Computed values

We ran RPBE//r2SCAN+rVV10 on the reaction N-SiH3* + NH3 + NH3 → N-SiH2(NH2)* + H2 + NH3 (co-reactant's ligand exchange; following N-H* + SiH3(NiPr2) → N-SiH3* + HNiPr2; the grafted Si is bonded to one NH of the surface) on β-Si₃N₄(0001) substrate with reactive-site densities of 6.0 NH₂/nm² and 6.0 NH/nm² (1.50 nm² surface cell) (remark: not checked against measurements) and found that its E_ads of both co-adsorbed molecules before reaction (negative if bound) is -0.17 eV, its overall reaction energy, from separated reactants to separated products is -0.22 eV, its reaction energy from separated reactants to adsorbed products, before desorption is -0.23 eV and its total desorption energy for the two gaseous byproducts is 0.01 eV. We ran RPBE//r2SCAN+rVV10 on the etch step (*Ge)(*GeH)(*Si)Si(OH) + H2O(g) + H2O(g) → (*Ge)(*Si)Si(OH)2 + *GeH2 + H2O(g) (H2O breaking the Si-Ge dimer bond, with a second H2O as the proton's relay) on (100) surface of Si₀.₅Ge₀.₅ whose dimers each carry OH on silicon and H on germanium, on alternate sides of the row (attack on the 2.46 Å bond of Si, initial distances to O, Si, Ge and Ge of 1.66, 2.36, 2.40 and 2.46 Å respectively, 1.22 nm² slab cell) (remark: not checked against measurements; one random arrangement of the alloy) and found that its ΔE_ads of the co-adsorbed reactant pair (negative if favorable) is -0.52 eV, its energy of the separated products relative to the separated reactants is -0.40 eV, its reaction energy from separated reactants to adsorbed products is -0.66 eV and its E_des of the gaseous product is 0.26 eV. We ran r2SCAN+rVV10 on the etch step (*Ge)2(*GeH)SiF + HF(g) + H2O(g) → (*Ge)2SiF2 + *GeH2 + H2O(g) (HF breaking the Si-Ge dimer bond, with H2O as the proton's relay; Ge in place of three of the site's Si neighbours) on Si(100)-(2×1), with one H on each dimer atom (1.18 nm² cell) (remark: not checked against measurements) and found that its pre-reaction coadsorption energy of both molecules, negative when bound is -0.83 eV, its net reaction energy including product desorption, relative to the separated reactants is -1.45 eV, its reaction energy from the separated reactants to the adsorbed products, before desorption is -1.68 eV and its energy to desorb the gaseous product is 0.23 eV. We ran HSE06-D3(BJ)//r2SCAN+rVV10 on the etch step (*O)3Si(OH) + HF(g) + H2O(g) → (*O)2SiF(OH) + *OH + H2O(g) (HF breaking the Si-O back bond, with H2O as the proton's relay) on amorphous SiO₂ surface with 1.4 free OH/nm² (reacting Si initially has O nearest neighbors at 1.62, 1.63, 1.65 and 1.66 Å and loses its bond to the one at 1.66 Å, 1.45 nm² cell) (remark: not checked against measurements; a lower adsorbed state, with the proton already passed, may exist; one patch of a glass that a learned potential made; one site of one small amorphous model; the surface is metastable, as it has a lower form) and found that its ΔE_ads of the co-adsorbed reactant pair (negative if favorable) is -1.16 eV. We ran ωB97M-V//r2SCAN+rVV10 on the etch step *TiCl2 + *O + HF(g) + HF(g) → *TiCl2-F + *O-H + HF(g) (HF splitting its H-F bond over TiCl2 and O, with a second HF as the proton's relay) on surface-chlorinated rutile-type TiO₂(110) with Cl areal densities of 2.6 nm⁻² (terminal) and 2.6 nm⁻² (bridging) (initial bond lengths of one Ti at the site: Ti–O 1.83, 1.84, 1.96, 2.01 Å and Ti–Cl 2.47, 2.50 Å, 1.15 nm² cell) (remark: not checked against measurements; includes the strain of a crowded layer; sensitive to the slab's thickness) and found that its pre-reaction coadsorption energy of both molecules, negative when bound is -1.78 eV. We ran RPBE//r2SCAN+rVV10 on the etch step (*Ge)(*GeH)GeF2 + HF(g) + H2O(g) → (*Ge)GeF3 + *GeH2 + H2O(g) (HF breaking the Ge-Ge chain bond, with H2O as the proton's relay; once the site has reacted with 1 HF) on H/Ge(110) at a coverage of one H on every top-layer Ge atom (1.36 nm² surface cell) (remark: not checked against measurements) and found that its ΔE_ads of the co-adsorbed reactant pair (negative if favorable) is -0.43 eV, its energy of the separated products relative to the separated reactants is 0.61 eV, its reaction energy from separated reactants to adsorbed products is 0.56 eV and its E_des of the gaseous product is 0.06 eV.